Relaxed structures from a DFT study of interstitial H in amorphous In-Zn oxide (In:Zn = 5:1)

They can include metastable forms and reference structures, such as a clean host or a free molecule. Learned potentials proposed many of the starting structures, and made any amorphous part.

A periodic cell (HIn60O102Zn12, charge -1), relaxed in r2SCAN:
175
Lattice="13.3101 0 0 0 13.3101 0 0 0 13.3101" pbc="T T T"
O 4.376 7.216 0.005
O 1.936 4.779 0.101
O 12.07 12.587 0.135
O 11.024 9.172 0.174
In 2.585 8.702 0.269
O 12.273 5.455 0.406
In 12.74 10.422 0.381
O 6.595 0.31 0.51
O 2.841 12.593 0.52
In 5.605 2.241 0.552
In 9.752 2.421 0.571
O 3.51 2.237 0.836
In 7.937 5.104 0.793
Zn 11.117 7.003 0.809
O 0.324 1.927 0.897
In 5.774 8.565 0.919
O 7.997 8.773 0.884
O 9.621 11.896 0.911
In 0.108 3.961 1.181
In 3.6 5.573 1.194
O 7.65 3.083 1.346
O 1.157 9.977 1.428
In 2.049 0.945 1.496
O 4.012 9.522 1.683
O 9.469 6.119 1.823
In 9.548 10.047 1.782
O 11.137 3.329 1.933
In 7.992 12.981 1.865
O 6.626 6.195 1.991
O 2.479 7.282 1.96
In 2.955 11.272 2.106
In 11.334 12.784 2.075
O 9.788 0.943 2.156
O 11.808 10.767 2.372
O 12.024 6.823 2.701
O 7.753 11.106 2.687
O 5.394 1.957 2.753
In 8.086 7.573 2.788
O 1.23 12.458 2.761
O 0.968 4.713 2.937
O 4.172 4.931 3.07
In 10.755 5.007 3.149
In 0.8 6.806 3.1
O 6.066 8.614 3.065
O 9.693 8.756 3.324
In 7.432 2.699 3.401
O 2.061 1.837 3.469
In 0.317 10.522 3.471
O 4.471 11.913 3.5
In 3.8 3.006 3.659
In 3.835 8.389 3.654
O 12.109 0.401 3.789
O 7.506 0.636 3.757
In 10.822 2.09 3.776
In 6.012 5.623 3.91
O 2.362 10.023 3.972
In 6.322 10.535 4.044
In 5.386 0.329 4.138
O 9.207 3.476 4.162
O 13.273 8.594 4.332
In 11.275 7.959 4.394
In 0.822 0.275 4.472
O 11.964 3.713 4.491
O 2.332 7.05 4.632
O 6.256 3.765 4.73
O 7.654 6.767 4.694
In 0.7 3.812 4.82
O 10.541 6.036 4.959
O 4.898 6.943 5.082
O 9.693 11.707 5.11
O 4.742 9.707 5.332
O 13.119 11.595 5.292
In 3.351 11.264 5.44
O 10.086 1.12 5.55
O 4.562 1.733 5.477
O 2.746 3.79 5.489
O 6.335 12.273 5.471
O 2.429 13.069 5.683
In 8.284 13.226 5.673
Zn 6.366 7.996 5.808
In 11.375 12.698 5.788
O 0.538 1.93 5.947
In 1.456 8.365 5.915
O 7.307 9.7 5.882
In 3.509 5.676 6.019
O 0.214 5.525 6.056
O 10.172 8.422 6.134
Zn 9.263 2.96 6.178
Zn 11.662 4.936 6.216
In 8.984 6.5 6.328
In 2.634 1.723 6.405
In 9.272 10.26 6.546
O 7.697 1.738 6.702
In 5.919 2.888 6.669
O 1.939 10.209 6.736
Zn 13.226 10.523 7.02
O 8.248 4.588 7.136
O 10.97 3.37 7.23
O 5.037 4.7 7.228
In 6.206 10.967 7.205
O 13.132 8.254 7.252
O 2.633 6.952 7.422
Zn 12.381 1.927 7.453
O 7.25 7.259 7.455
O 8.149 11.92 7.529
O 11.332 10.637 7.573
O 4.32 11.801 7.585
O 11.935 0.041 7.678
O 10.678 6.283 7.801
In 0.555 6.412 8.003
In 11.116 8.418 8.084
O 3.116 1.414 8.319
In 6.54 5.511 8.474
Zn 7.738 1.332 8.647
H 0.544 4.732 8.581
O 9.122 9.382 8.563
In 2.525 10.963 8.589
O 5.801 1.762 8.669
In 9.775 4.545 8.682
In 4.574 0.058 9.017
O 0.435 10.805 9.04
O 0.136 2.091 9.094
In 7.376 8.347 9.274
O 6.533 10.285 9.262
In 11.926 11.966 9.273
In 3.461 7.438 9.351
O 3.687 9.491 9.431
O 8.649 2.819 9.628
In 8.514 11.305 9.599
Zn 12.992 3.811 9.655
O 5.613 7.164 9.739
O 1.303 7.415 9.743
O 8.329 5.666 9.811
O 8.487 0.12 9.921
In 1.845 1.364 9.949
O 11.932 8.399 10.009
O 2.764 12.52 9.968
O 11.074 3.803 10.114
Zn 4.973 2.724 10.243
O 5.835 4.433 10.16
In 0.505 9.137 10.59
O 10.54 10.935 10.619
In 10.184 1.823 10.658
O 5.515 12.528 10.692
O 11.501 0.185 10.78
O 3.27 5.987 10.844
O 3.222 2.586 10.902
In 4.912 10.467 10.903
O 8.491 8.553 11.101
In 7.609 3.879 11.151
O 0.011 4.702 11.265
In 10.56 8.83 11.435
Zn 8.652 6.634 11.488
O 1.234 0.544 11.742
In 5.149 5.922 11.684
In 1.377 6.093 11.728
In 7.145 0.168 11.75
O 6.36 2.199 11.769
O 0.223 10.813 11.814
O 8.178 11.521 11.779
In 11.32 4.761 12.013
In 2.064 11.958 11.983
O 3.117 10.182 12.07
O 10.449 6.754 12.154
In 10.175 12.342 12.199
O 7.139 5.81 12.333
O 9.174 0.943 12.42
O 11.377 2.534 12.432
O 0.979 8.006 12.43
O 5.924 9.476 12.366
In 12.758 1.032 12.48
Zn 7.781 9.788 12.486
Zn 3.066 3.347 12.609
O 9.202 4.084 12.595
O 4.829 4.338 13.193

A periodic cell (HIn60O102Zn12, charge -1), relaxed in HSE06:
175
Lattice="13.3101 0 0 0 13.3101 0 0 0 13.3101" pbc="T T T"
O 2.081 4.904 0.066
O 11.022 9.184 0.138
O 12.032 12.616 0.168
In 2.58 8.738 0.273
In 12.713 10.454 0.401
O 6.596 0.282 0.488
In 5.631 2.211 0.548
O 2.781 12.609 0.512
In 9.638 2.325 0.583
O 3.557 2.211 0.716
O 12.064 5.249 0.684
O 0.425 2.041 0.81
In 7.97 5.067 0.816
Zn 11.111 7.086 0.77
In 5.759 8.688 0.917
O 7.964 8.776 0.877
O 9.584 11.847 0.89
In 0.389 4.079 1.025
In 3.744 5.647 1.187
O 7.575 3.058 1.365
O 1.128 9.984 1.429
In 2.092 1.002 1.481
O 3.992 9.592 1.661
O 9.493 6.158 1.784
In 9.489 10.033 1.774
In 7.938 12.93 1.875
O 10.78 3.243 2.014
O 6.667 6.108 2.039
O 2.558 7.33 1.985
In 2.917 11.309 2.109
In 11.269 12.774 2.107
O 9.691 0.841 2.181
O 11.798 10.78 2.377
O 12.102 6.984 2.624
O 7.7 11.071 2.693
O 1.204 12.5 2.741
O 5.344 1.905 2.754
In 8.08 7.529 2.768
O 0.93 4.805 2.913
In 11.009 5.073 2.92
O 6.029 8.591 3.045
O 4.173 4.941 3.054
In 0.854 6.892 3.088
O 9.662 8.746 3.297
O 2.081 1.904 3.436
In 7.381 2.661 3.423
In 0.299 10.551 3.474
O 4.446 11.915 3.496
In 3.865 3.031 3.724
In 3.826 8.415 3.657
O 12.059 0.453 3.774
O 7.446 0.596 3.769
In 10.704 2.12 3.81
In 6.01 5.61 3.936
O 2.329 10.056 3.952
In 6.29 10.51 4.064
In 5.352 0.305 4.161
O 9.066 3.376 4.318
In 0.786 0.323 4.424
O 11.991 3.721 4.375
In 11.261 7.978 4.353
O 13.253 8.639 4.372
O 6.118 3.721 4.704
O 7.661 6.754 4.694
O 2.321 7.098 4.662
In 0.725 3.807 4.762
O 10.585 6.023 4.824
O 4.901 6.928 5.1
O 9.687 11.692 5.14
O 4.687 9.707 5.288
O 13.1 11.654 5.265
In 3.319 11.272 5.42
O 4.542 1.695 5.514
O 2.764 3.803 5.487
O 6.313 12.243 5.479
O 10.059 1.079 5.592
O 2.407 13.08 5.609
In 8.258 13.207 5.673
Zn 6.401 7.949 5.826
In 11.355 12.72 5.788
O 0.545 1.944 5.911
In 1.424 8.389 5.938
O 7.266 9.688 5.902
In 3.529 5.673 6.043
Zn 11.652 4.88 6.108
O 0.236 5.39 6.13
O 10.179 8.414 6.107
Zn 9.211 2.925 6.248
In 9.038 6.45 6.271
In 2.607 1.701 6.391
In 9.257 10.234 6.541
O 7.641 1.703 6.725
In 5.883 2.863 6.682
O 1.912 10.232 6.74
Zn 13.239 10.642 7.009
O 10.973 3.365 7.226
O 8.271 4.592 7.17
O 5.075 4.697 7.241
In 6.205 10.977 7.222
O 13.155 8.161 7.275
O 2.655 6.929 7.441
Zn 12.405 1.937 7.482
O 7.314 7.235 7.458
O 8.145 11.899 7.519
O 11.363 10.616 7.574
O 4.311 11.79 7.584
O 11.999 0.019 7.674
O 10.666 6.285 7.756
In 0.599 6.36 7.998
In 11.149 8.409 8.046
O 3.064 1.351 8.296
In 6.603 5.497 8.469
O 9.146 9.391 8.553
In 2.528 10.951 8.6
Zn 7.71 1.342 8.672
O 5.759 1.753 8.677
In 9.832 4.555 8.692
H 0.623 4.831 8.86
In 4.549 0.049 9.008
O 0.161 2.176 9.107
O 0.447 10.812 9.063
In 7.411 8.35 9.246
In 3.509 7.448 9.334
O 6.549 10.271 9.251
In 11.926 11.96 9.279
O 3.71 9.491 9.417
O 8.69 2.803 9.636
In 8.513 11.307 9.584
O 5.662 7.171 9.725
O 8.376 5.625 9.832
O 1.345 7.431 9.759
O 8.443 0.098 9.913
In 1.838 1.373 9.945
Zn 13.011 3.821 9.852
O 11.942 8.405 9.989
O 2.771 12.501 9.975
Zn 4.981 2.748 10.242
O 11.084 3.847 10.188
O 5.876 4.445 10.159
In 0.502 9.131 10.604
O 10.548 10.938 10.613
In 10.186 1.82 10.688
O 5.503 12.522 10.668
O 11.478 0.179 10.778
O 3.202 2.632 10.847
O 3.346 6.008 10.819
In 4.898 10.486 10.892
In 7.625 3.869 11.146
O 8.527 8.516 11.081
In 10.579 8.835 11.403
O 0.03 4.677 11.525
Zn 8.71 6.604 11.494
In 1.448 6.126 11.629
In 7.13 0.14 11.73
O 1.16 0.504 11.674
In 5.223 5.961 11.673
O 8.185 11.502 11.747
O 6.37 2.189 11.762
O 0.216 10.786 11.843
O 3.1 10.191 12.049
In 2.04 11.958 11.975
In 11.275 4.694 12.146
O 10.525 6.731 12.153
In 10.159 12.329 12.196
O 9.142 0.904 12.401
O 7.192 5.803 12.354
O 1.01 7.977 12.437
O 5.921 9.552 12.363
Zn 7.789 9.757 12.435
In 12.752 1.035 12.518
O 11.325 2.475 12.468
Zn 3.176 3.409 12.559
O 9.173 4.027 12.616
O 4.88 4.382 13.166
O 4.446 7.272 13.307
